{"compound": "CsNpCl6", "space_group": "R-3m", "method": "r2SCAN+rVV10", "conduction-band effective mass [mₑ]": 30.00}
{"compound": "Y2Zn2Ge3", "space_group": "Cmcm", "method": "DFT-r2SCAN", "volume-normalised absorption cross-section of a small spherical particle in water over 400–700 nm [μm²/μm³]": 11, "volume-normalised absorption cross-section of a small spherical particle in water over 700–1350 nm [μm²/μm³]": 4.4}
{"compound": "FeNbMoO6", "space_group": "P42nm", "method": "r2SCAN+U", "number of 2p electrons per oxygen atom in filled states": 4.9, "occupied O 2p band centre relative to the VBM [eV]": -4.13}
{"compound": "La4NiFe3O12", "space_group": "P-1", "method": "r2SCAN+U", "resistivity × MFP, worst axis [×10⁻¹⁶ Ω m²]": 166, "current spin polarisation P [%]": 100}
{"compound": "GaBi2", "space_group": "P6/mmm", "method": "r2SCAN+rVV10", "⟨q_Bader⟩(Ga) [e]": 0.07, "⟨q_Bader⟩(Bi) [e]": -0.04}
{"compound": "LiCuSe", "space_group": "Pnma", "method": "DFT-r2SCAN", "conduction-band effective mass [mₑ]": 0.21}
{"compound": "Y6C2Bi3", "space_group": "I4/mmm", "method": "r2SCAN+rVV10", "ε″ (interband, 0.5 eV)": 17, "ε″ (interband, 0.75 eV)": 15, "ε″ (interband, 1 eV)": 9.5, "ε″ (interband, 1.25 eV)": 7.8, "ε″ (interband, 1.5 eV)": 8.0, "ε″ (interband, 2 eV)": 9.2}
{"compound": "La3Rh2Sn4", "space_group": "C2/m", "method": "DFT-r2SCAN", "mean Bader atomic volume of lanthanum [Å^3]": 24.2, "mean Bader atomic volume of rhodium [Å^3]": 22.6, "mean Bader atomic volume of tin [Å^3]": 29.6}
{"compound": "lithium perrhenate", "space_group": "P-1", "method": "DFT-r2SCAN", "single-crystal elastic constant C11 [GPa]": 64.6, "single-crystal elastic constant C12 [GPa]": 25.5, "single-crystal elastic constant C13 [GPa]": 15.8, "single-crystal elastic constant C22 [GPa]": 52.9, "single-crystal elastic constant C23 [GPa]": 15.0, "single-crystal elastic constant C33 [GPa]": 44.2}
{"compound": "TaNb2Sn", "space_group": "Ama2", "method": "DFT-r2SCAN", "ε″ (interband, 0.5 eV)": 75, "ε″ (interband, 0.75 eV)": 47, "ε″ (interband, 1 eV)": 30, "ε″ (interband, 1.25 eV)": 32, "ε″ (interband, 1.5 eV)": 32, "ε″ (interband, 2 eV)": 25}
{"compound": "Ti2NbRh2Al5", "space_group": "P4/mbm", "method": "DFT-r2SCAN", "resistivity × MFP, worst axis [×10⁻¹⁶ Ω m²]": 48.1}
{"compound": "Sc2Zn2Ga", "space_group": "C2/m", "method": "DFT-r2SCAN", "density of states at the Fermi level [per eV per atom]": 0.75}